DFT results

Task: estimate the MACE-MPA-0 (machine-learned potential) result for Rb4RhAuC4 (rubidium rhodium gold carbide) (space group P-3m1).
Answer: elastic constant C44 4.81 GPa